According to r²SCAN, Fr2ZnCdSbAs (Cm) has a formation energy of -0.45 eV per atom.
At the HSE level, a neutral Se vacancy in Cu2ZnSiSe2Te2 (Fmm2) (32-atom cell, from the pure elements) (remark: doubtful: it includes the strain energy of another functional's geometry) shows a formation energy of 3.06 eV.
According to HSE, MnCu3N (Pm-3m) has a largest spin moment on one atom of 4.437 μB.
According to HSE, a Si atom occupying a Zn lattice site (SiZn) in ZnSnSb2 (zinc tin antimonide) (I-42d) (on 1 of 8 sublattice sites) (remark: doubtful: the moment doesn't fit the electron count, so bands are partly filled on this k-mesh) has a calculated gap between filled and empty levels of 0.000 eV, a net spin moment of the cell of 0.500 μB and a largest spin moment on one atom of 0.040 μB.